crystal  space group  case  functional  remark  largest on-site spin moment [μB]  measured
AlFeGa  I4mm  (100) facet, film 12.1 angstroms in thickness  r2SCAN meta-GGA  -  2.962  -
H2LiN  -  neutral point defect V_{H} in a sheet, cell size N_atoms = 48  HSEsol  doubtful: the result may have an error that comes from the set-up or the analysis  0.597  -
Al3CrMg2S8  R-3m  -  TM  -  2.890  -
Fe3SiY2  P63/mmc  (10-10) facet, film 13.2 angstroms in thickness  HISS  doubtful: the result may have an error that comes from the set-up or the analysis  3.019  -
cobalt(II) pyrophosphate  P21/c  (010) facet, film 9.7 angstroms in thickness  DFT (PBEsol)  not the ground state  2.532  -
Bi11O12Se9Sn  Amm2  -  DFT-LDA  doubtful  0.001  -
MnFe3Ni  R3m  (11-20) surface, 6.1 Å film  HSE12s  -  4.215  -
F4OV2  P-1  -  PBEsol+U  -  1.983  -
Cl3CrRb  C2/c  -  r2SCAN+rVV10  not the ground state  3.582  -
MgPt2Ni  I4/mmm  (100) surface, 3.9 Å film  DFT (PBEsol)  -  0.000  -
Bi2ClO4Sm  P4/mmm  -  HSE06 hybrid DFT  -  4.971  -
delafossite copper indium oxide  R-3m  point defect W_{Cu}, sublattice concentration 1/7  vdW-DF-cx+U  -  0.568  -
Mn4TaZn  F-43m  -  DFT (PBEsol)  doubtful  0.310  -
uranium oxysulphide  P4/nmm  -  r2SCAN meta-GGA  -  2.007  ordered moment = 2 μB (PbFCl type, for U)
Mg2MnSe3  Imm2  (100) surface, 8.4 Å film  r2SCAN meta-GGA  not the ground state  4.431  -
MnPt2Se6  C2/m  -  HSE06 hybrid DFT  -  3.754  -
potassium hexabromoosmate(IV)  C2/m  -  HSE06 hybrid DFT  -  1.478  -
Br10CoY6  P-1  (001) facet, film 8.4 angstroms in thickness  optB88-vdW  -  0.159  -
PtU  Cmcm  -  HSE06 hybrid DFT  doubtful: this method may have relaxed the cell to another structure than the given one  1.205  -
As4Ca3P2Sr3  P-62m  point defect Sn_{P}, sublattice concentration 1/6  DSH  -  0.190  -
LiO6Si2V  C2/c  (001) facet, film 4.9 angstroms in thickness  HSE06 hybrid DFT  -  1.607  -
As2CaEuGe  Cm  -  HSE06 hybrid DFT  -  6.705  -
MnO5Se2  C2/c  -  DFT-LDA  -  4.773  -
LaCrP2O8  P-3  -  TASK  -  3.019  -